DFT results

ordered Al₂Hf₀.₅Ti₀.₅O₅ [No. 38]; B3LYP; calculated maximum gap around the Fermi energy: 5.086 eV; calculated electronic gap between occupied and empty levels: 5.086 eV
Ga₇Te₁₀ [No. 155], antimony-for-tellurium substitution (site 2 of 5), 1/20 substitution; DFT-PBE; calculated maximum gap around the Fermi energy: 0.923 eV; calculated electronic gap between occupied and empty levels: 0.000 eV